Compound & Space group & System & Functional & Remark & Result \\
\hline
rhodium aluminide & Pm-3m, no. 221 & dissolved Au, chemical potentials bounded by the elemental phases or spontaneous vacancy formation, competing compounds not considered & RPBE on r2SCAN geometries & the same calculation in r2SCAN missed its lab check & Rh-rich equilibrium activation enthalpy of diffusion via V_Al, with its most stable site as the zero of energy 2.44 eV; equilibrium activation energy Q for diffusion via Al vacancies in the Al-rich limit, measured from its lowest-energy site 5.51 eV \\
niobium trialuminide & I4/mmm, no. 139 & dissolved Ni, chemical potentials bounded by the elemental phases or spontaneous vacancy formation, competing compounds not considered & RPBE on r2SCAN geometries & the same calculation in r2SCAN missed its lab check & Nb-rich equilibrium activation enthalpy of diffusion via V_Al, with its most stable site as the zero of energy 3.38 eV; equilibrium activation energy Q for diffusion via Al vacancies in the Al-rich limit, measured from its lowest-energy site 4.67 eV \\